First-principles data

According to r2SCAN+U, Ca₃Cr₂Se₆O₁₈ in R3̄c, no. 167 has an electron effective mass in the ab plane of 7.3 mₑ and a m_e*[001] of 8.4 mₑ. At the r2SCAN meta-GGA level, rubidium uranium hafnium oxide (Rb₂U₃HfO₁₂) in R3̄m, no. 166 shows an electron effective mass in the ab plane of 12 mₑ. At the r2SCAN+rVV10 level, C2H8NO2P in P21/c shows an electron effective mass along an axis tilted 25 degrees from [101̄] of 0.57 mₑ, a conduction-band effective mass along b of 0.98 mₑ and an electron effective mass along an axis tilted 17 degrees from [101] of 1.7 mₑ. According to r2SCAN+rVV10, Rb3K2TlBr6 in C2/m has a conduction-band effective mass along b of 0.38 mₑ, a m_e*[001] of 0.71 mₑ and a conduction-band effective mass along the bc-plane normal of 28 mₑ. According to r2SCAN meta-GGA, NaAuF6 in R-3 has an electron effective mass in the ab plane of 19 mₑ and a m_e*[001] of 17 mₑ. At the r2SCAN meta-GGA level, Ag₃ClF₃ in P1̄, no. 2 shows an electron effective mass along an axis tilted 6 degrees from [110] of 1.7 mₑ, a m_e* at 17° from c of 7.1 mₑ and a conduction-band effective mass 31° off the bc-plane normal of 15 mₑ. At the r2SCAN+rVV10 level, C14H9Cl2N in P-1 shows an electron effective mass along an axis tilted 16 degrees from [101̄] of 6.4 mₑ, a m_e* at 14° from the (010) plane normal of 19 mₑ and an electron effective mass along an axis tilted 15 degrees from [101] of 21 mₑ. At the r2SCAN+rVV10 level, PdCs₂I₂Cl₄ in I4/mmm, no. 139 shows an electron effective mass in the ab plane of 2.5 mₑ and a m_e*[001] of 0.074 mₑ. At the r2SCAN meta-GGA level, cesium rhenium oxide (Cs₅ReO₆) in C2/m, no. 12 shows an electron effective mass along a direction 12° from the reciprocal axis c* of 0.81 mₑ, an effective mass m_n* for electrons 12° away from the a axis of 1.0 mₑ and a conduction-band effective mass along b of 1.1 mₑ. At the r2SCAN+rVV10 level, C₈H₁₃NO₃S in P2₁, no. 4 shows an electron effective mass along an axis tilted 6 degrees from [101] of 1.9 mₑ and an electron effective mass along an axis tilted 13 degrees from [101̄] of 3.0 mₑ. According to r2SCAN+rVV10, strontium silver mercury bromide (SrAg₂HgBr₆) in R3, no. 146 has an electron effective mass in the ab plane of 0.36 mₑ and a m_e*[001] of 0.45 mₑ. At the r2SCAN+rVV10 level, Li₂B₂O₈H₄ in P2₁/c, no. 14 shows a conduction-band effective mass along b of 0.94 mₑ, an electron effective mass along a direction 23° from the reciprocal axis c* of 1.3 mₑ and an electron effective mass along an axis tilted 10 degrees from [101̄] of 2.9 mₑ. At the r2SCAN meta-GGA level, PdGeF₆ in R3̄, no. 148 shows an electron effective mass in the ab plane of 15 mₑ. According to r2SCAN meta-GGA, calcium bismuth oxide (CaBi₂O₄) in Cm, no. 8 has a conduction-band effective mass along b of 2.3 mₑ, a conduction-band effective mass along the bc-plane normal of 3.3 mₑ and a m_e*[001] of 18 mₑ. According to r2SCAN+U, cerium gadolinium tantalum oxide (CeGd₂TaO₇) in Cmcm, no. 63 has a m_e*[001] of 0.99 mₑ, a conduction-band effective mass along b of 2.7 mₑ and an electron effective mass along a of 4.4 mₑ. According to r2SCAN meta-GGA, NH₄ScAs₂O₇ in P2₁/c, no. 14 has a m_e* at 4° from c of 0.57 mₑ, a conduction-band effective mass 4° off the bc-plane normal of 0.65 mₑ and a conduction-band effective mass along b of 0.68 mₑ. According to r2SCAN+rVV10, C₂₈H₂₄N₂O₂S in C2, no. 5 has a conduction-band effective mass along b of 1.4 mₑ, a m_e* at 9° from c of 10 mₑ and a conduction-band effective mass 9° off the bc-plane normal of 30 mₑ. At the r2SCAN+U level, Fe7Si4O16 in P21/c shows a conduction-band effective mass along b of 33 mₑ. According to r2SCAN meta-GGA, BePbSiO₄ in Cm, no. 8 has a conduction-band effective mass along b of 0.89 mₑ, an electron effective mass along a direction 5° from the reciprocal axis c* of 1.5 mₑ and an effective mass m_n* for electrons 5° away from the a axis of 4.7 mₑ. According to r2SCAN+rVV10, Li₂CsI₂Cl in Cmcm, no. 63 has an electron effective mass along a of 0.34 mₑ, a conduction-band effective mass along b of 0.44 mₑ and a m_e*[001] of 0.46 mₑ. According to r2SCAN meta-GGA, actinium magnesium hydride (AcMgH₅) in Cmcm, no. 63 has a m_e*[001] of 0.35 mₑ, an electron effective mass along a of 0.39 mₑ and a conduction-band effective mass along b of 0.46 mₑ. At the r2SCAN+rVV10 level, Ge4Te9 in Pca21 shows an electron effective mass along a of 0.39 mₑ, a m_e*[001] of 1.6 mₑ and a conduction-band effective mass along b of 1.7 mₑ. According to r2SCAN+rVV10, cesium lithium neptunium chloride (CsLiNpCl₆) in P3̄1c, no. 163 has an electron effective mass in the ab plane of 44 mₑ. At the r2SCAN+rVV10 level, silver magnesium tin selenide (Ag₂MgSnSe₄) in I4̄2m, no. 121 shows an electron effective mass in the ab plane of 0.11 mₑ and a m_e*[001] of 0.15 mₑ. At the r2SCAN+U level, calcium yttrium molybdenum oxide (Ca₂YMoO₆) in P2₁/c, no. 14 shows a conduction-band effective mass along b of 0.81 mₑ, an electron effective mass along a of 0.99 mₑ and an effective electron mass along c* of 4.9 mₑ. At the r2SCAN+U level, CeLuO3 in Pnma shows a conduction-band effective mass along b of 9.2 mₑ, an electron effective mass along a of 10 mₑ and a m_e*[001] of 17 mₑ. According to r2SCAN meta-GGA, potassium sodium ruthenium oxide (KNaRuO₄) in P2₁/m, no. 11 has an electron effective mass along a of 20 mₑ and a conduction-band effective mass along b of 21 mₑ. At the r2SCAN+rVV10 level, KNaCd2Br6 in R3 shows an electron effective mass in the ab plane of 0.40 mₑ and a m_e*[001] of 0.31 mₑ. At the r2SCAN meta-GGA level, Cs₂SrTe₂O₆ in R3̄m, no. 166 shows an electron effective mass in the ab plane of 1.4 mₑ and a m_e*[001] of 6.2 mₑ. According to r2SCAN+rVV10, C₁₄H₁₀CdN₁₂S₂ in P2₁/c, no. 14 has a conduction-band effective mass along b of 6.9 mₑ and a m_e* at 2° from c of 23 mₑ. According to r2SCAN+rVV10, C₉H₁₄N₂O₂ in P2₁, no. 4 has a conduction-band effective mass along b of 2.8 mₑ, an effective mass m_n* for electrons 7° away from the a axis of 3.2 mₑ and an electron effective mass along a direction 7° from the reciprocal axis c* of 11 mₑ. At the r2SCAN+rVV10 level, RbTl2PaTe4 in P2/m shows a [101]-direction electron mass of 4.1 mₑ and a conduction-band effective mass along b of 4.6 mₑ.